MACE-MPA-0 (machine-learned potential) run on Ga3TeSeS, 2D form finished: energy of mixing from Ga3TeSe2 and Ga3TeS2 as such sheets = 2.901 meV/atom